DFT results

r2SCAN+rVV10//rev-vdW-DF2 run on reaction Ru(EtCp)2* → Ru(cyclo[C(CH2CH3)CCHCHCH])(EtCp)* + H* on Ru(10-15) precovered with 1.2 (EtCp) per nm², slab cell with a surface area of 1.69 nm² (remark: the same calculation in rev-vdW-DF2 missed its lab check on clean surfaces' barriers; an adsorbate's ring lies on the surface, and has nearly left its metal; an adsorbed state may be short-lived) finished: transition-state energy relative to the adsorbed reactant = 0.48 eV
RPBE//rev-vdW-DF2 run on reaction CoCp(CO)2* → Co(cyclo[CCHCHCHCH])(CO)2* + H* on Si-terminated CoSi2(111) precovered with 2.0 (Cp) per nm², slab cell with a surface area of 1.49 nm² (remark: the layer rearranges into a higher form than its reference, and a lower one may exist; the search may have missed a lower arrangement of the layer; the reactant is unbound in this method, so this means little) finished: transition-state energy relative to the adsorbed reactant = 1.08 eV
RPBE//rev-vdW-DF2 run on loss of one H atom from adsorbed CNH2 to the Al/Ru-terminated RuAl(110) surface, leaving CNH* and H* finished: transition-state energy relative to the adsorbed reactant = 1.41 eV
RPBE//rev-vdW-DF2 run on Ir(100) surface reaction Cp → cyclo[CCHCHCHCH] + H (all species adsorbed) finished: transition-state energy relative to the adsorbed reactant = 1.33 eV
r2SCAN+rVV10//rev-vdW-DF2 run on the reaction CHCCHC* → 2 CHC* on Rh(100) (remark: the same calculation in rev-vdW-DF2 missed its lab check) finished: transition-state energy relative to the adsorbed reactant = 0.91 eV
RPBE//rev-vdW-DF2 run on N2H4(ads) → NH2NH(ads) + H(ads) on Mo(321) at a CH2CHCH2 precoverage of 2.7 nm⁻², slab cell with a surface area of 1.11 nm² (remark: the layer rearranges into a higher form than its reference, and a lower one may exist) finished: transition-state energy relative to the adsorbed reactant = 0.49 eV
r2SCAN+rVV10//rev-vdW-DF2 run on Si3H8* → SiH3SiH2SiH2* + H* on Br-precovered, Si-terminated tetragonal MoSi2(112) (6.5 Br/nm²), slab cell with a surface area of 1.24 nm² (remark: the same calculation in rev-vdW-DF2 missed its lab check on clean surfaces' barriers; the surface itself rearranges; the layer has a lower arrangement that the search missed; the layer rearranges into a higher form than its reference, and a lower one may exist) finished: transition-state energy relative to the adsorbed reactant = 1.07 eV